Calculated properties

With HSE06 on r²SCAN geometries, we obtain for a Ga atom (bonded to 4 O; 3.61 Å from the defect) at an O vacancy holding one H (charge -1; as H on metal; the missing O was bonded to 3 In and 1 Zn; nearest metals In at 1.7 Å, Zn at 2.0 Å, In at 2.5 Å, In at 2.7 Å and In at 2.8 Å) in low-density amorphous InGaZnO4 (5.53 g/cm³) (remark: such values missed their lab check; a learned potential made the glass; it may ionize in a larger cell; metals trap two of the electrons, and in HSE06 such forms are almost never as stable as charge +1) a quadrupole coupling C_Q of ⁷¹Ga of 13.9 MHz.